DFT results

1. clean Ta(110), surface Ta atom (bonded to H and 10 Ta, and to C and Si of the adsorbate; 0.1 Å above the adsorbate-free surface's top heavy atom) beside reacted SiMe2(NMe2)2 (split into C4H12NSi (on Ta), C2H5N (on Ta) and H (on Ta)), adsorbed at a surface density of 0.81 × 10¹⁴ per cm²: PBEsol ΔSCF on r2SCAN+rVV10 geometries (remark: its lab check passed, but had no case like this; other products may be lower) BE(Ta 4f7/2) relative to the Fermi edge with single-line experimental calibration 22.09 eV, Ta 4f7/2 binding energy shift relative to the substrate peak 0.53 eV
2. bare cubic TaN(100), distorted, surface Ta atom (bonded to 3 N, and to O of the adsorbate; 0.1 Å above the adsorbate-free surface's top heavy atom) beside adsorbed atomic O, coverage 0.65 per nm²: PBEsol ΔSCF on r2SCAN+rVV10 geometries (remark: its lab check passed, but had no case like this; the thin slab distorts; the surface is metastable, as it has a lower form; a lower magnetic state wasn't used; the slab is probably too thin, so it may be 0.4 eV off; its calibration, in a metal, may not carry over; a bond of the surface opens) BE(Ta 4f7/2) relative to the Fermi edge with single-line experimental calibration 24.00 eV